r2SCAN+rVV10 run on unsupported (001) nanosheet comprising 6 cationic layers of t-HfO2 (P42/nmc), pristine surface, indexed using lattice parameters 3.6, 3.6 and 5.2 Å (remark: this method missed its lab check) finished: cation interlayer relaxation Δd_1,2 vs. bulk (counted from the surface inward, top and bottom averaged) = 2.2 %, cation interlayer relaxation Δd_2,3 vs. bulk (counted from the surface inward, top and bottom averaged) = 0.8 %, cation interlayer relaxation Δd_3,4 vs. bulk (counted from the surface inward, top and bottom averaged) = 0.6 %